Calculated properties

Compound & Symmetry & Functional & Result \\
\hline
C$_{4}$H$_{14}$Cl$_{4}$CuN$_{2}$ & P2$_{1}$/c, No. 14 & r2SCAN+rVV10 & μ_Cu 0.58 Bohr magnetons \\
Ca2Ni5Sb3 & Cmc21 & r2SCAN & Drude plasma frequency 2.88 eV; rms band velocity at the Fermi level 3.38 ×10⁵ m/s; bulk resistivity × electron mean free path 20.9 ×10⁻¹⁶ Ω m²; minimum unscreened plasma frequency 1.53 eV; Drude plasma energy (maximum over directions) 4.28 eV; ρλ along the most favorable axis 9.91 ×10⁻¹⁶ Ω m² \\
InSn2Te3 & Immm & r2SCAN+rVV10 & unscreened Drude plasma energy 3.66 eV; minimum unscreened plasma energy over polarizations 3.38 eV; lowest plasmon excitation energy 14.50 eV; interband transition threshold 0.30 eV; plasmonic FOM (−Re ε/Im ε) at 633 nm 0.09; solar absorptivity of the opaque material 37 % \\
Ru2Be3 & P4/mbm & r2SCAN & solar absorptivity of the opaque material 46 %; luminous transmittance of a 10 nm thick film 24 %; hyperbolic bandwidth 0.00 eV; average imaginary part of the interband relative permittivity (800–2500 nm) 30 \\
Co$_{3}$Sn$_{7}$ & Im-3m, No. 229 & r2SCAN & imaginary part of the dielectric constant due to interband transitions at 3 eV 30; imaginary part of the dielectric constant due to interband transitions at 5 eV 9.5 \\
Ag4SF4 & C2/m & r2SCAN & luminous transmittance of a 10 nm thick film 79 %; hyperbolic bandwidth 0.31 eV; average imaginary part of the interband relative permittivity (800–2500 nm) 8.4 \\
Sc$_{4}$Ni$_{3}$Si & Pmm2, No. 25 & r2SCAN & ⟨V$_{Bader}$⟩(Sc) 11.6 Å3; ⟨V$_{Bader}$⟩(Ni) 21.6 Å3; ⟨V$_{Bader}$⟩(Si) 23.8 Å3 \\
RbFeRu$_{2}$O$_{8}$ & C2/m, No. 12 & r2SCAN+U & electric field gradient V$_{zz}$ at Ru 5.29 ×10²¹ V/m²; EFG asymmetry parameter η at the Ru site 0.37; Ru quadrupolar coupling constant C$_{Q}$ (absolute value) 58.9 MHz; position of the highest-frequency peak in the ruthenium NQR spectrum 17.2 MHz \\
C$_{15}$H$_{10}$BrClO$_{3}$S & P-1, No. 2 & HSE06 & calculated smallest direct band-gap energy E$_{g}$,dir 4.03 eV; calculated E$_{gap}$ with SO coupling 4.00 eV \\
AcNiReO$_{6}$ & P312, No. 149 & r2SCAN+U & effective density of states in the valence band at 300 K 2e+20 cm⁻³; splitting between the top valence band and the next same-spin band 0.00 eV; absolute energy difference between the majority- and minority-spin VBMs 0.44 eV \\
Nb$_{6}$SnSb & Pm-3, No. 200 & r2SCAN & heat of formation -0.30 eV atom⁻¹ \\
Pr$_{5}$CuBi$_{3}$ & P6$_{3}$/mcm, No. 193 & r2SCAN+rVV10 & heat of formation -0.86 eV atom⁻¹ \\